r²SCAN+rVV10 run on α-cristobalite SiO2(101) with 4.9 NH2 per nm², etch step (*O)2SiF2 + HF(g) → (*O)SiF3 + *OH (HF breaking the Si-O back bond; once the site has reacted with 1 HF), 1.63 nm² cell (remark: the surface is metastable, as it has a lower form) finished: E_HOMO − E_vac of the slab before reaction = -6.10 eV, pre-reaction lowest unoccupied energy level of the slab with respect to vacuum = -0.73 eV, out-of-plane dipole change per cell with the reaction products still adsorbed (relative to the surface before reaction, positive outwards) = -0.04 e Å